First-principles data

DFT (PBE) predicts that AgCrS2 (silver chromium disulfide) (R3m, No. 160) (uniaxial strain ∥ [0001]: +1%) has a net magnetic moment μ of 0.75 μB/atom.
PBE+D3(BJ) predicts that AlGa2As3 (Imm2, No. 44) (biaxially strained by +1.6% in the (001) plane, cell otherwise fixed) (remark: without LO-TO splitting) has a highest-frequency Γ mode without LO–TO splitting of 348 cm-1.
DFT (PBEsol) predicts that ordered InP0.6As0.4 (R3m, No. 160) (biaxially strained by +2.4% in the (0001) plane, cell otherwise fixed) has an average nearest-neighbor distance of 2.597 Å, a shortest P–neighbor distance in the first coordination shell of 2.571 Å and a longest center-to-vertex distance in the P coordination polyhedron of 2.616 Å.
DFT (PBEsol) predicts that AgS (F-43m, No. 216) has a cell volume per atom of 21.7 Å3/atom.